{"compound": "TaN", "space_group": "No. 189", "system": "Ag_i migration", "method": "PBEsol on r2SCAN geometries", "remark": "not checked against measurements; may not be converged with the cell's size", "formation energy of the highest transition state for Ag migration, referenced to bulk Ag [eV]": 12.79}